{"formula": "single Al atom on freestanding 1T-SnS2 monolayer with two S vacancies at nearest sites on opposite faces", "case": "at the highest point of the minimum-energy path through the sheet", "xc": "r2SCAN+rVV10", "remark": "the spin state depends on the k-mesh", "Hirshfeld spin moment of Al [Bohr magnetons]": 0.02, "M_tot [Bohr magnetons]": 1}
{"formula": "single Al atom on freestanding monolayer 1H-MoS2 with an O_S substitutional defect in the upper face", "case": "adsorption minimum, atom coming from beneath the sheet", "xc": "r2SCAN+rVV10", "remark": "the spin state depends on the k-mesh", "Hirshfeld spin moment of Al [Bohr magnetons]": 0.00, "M_tot [Bohr magnetons]": 1}
{"formula": "one Al atom on a suspended graphene membrane with two adjacent carbon atoms missing", "case": "at the global minimum of the potential energy surface", "xc": "r2SCAN+rVV10", "remark": "the spin state depends on the k-mesh", "Hirshfeld spin moment of Al [Bohr magnetons]": 0.07, "M_tot [Bohr magnetons]": 1}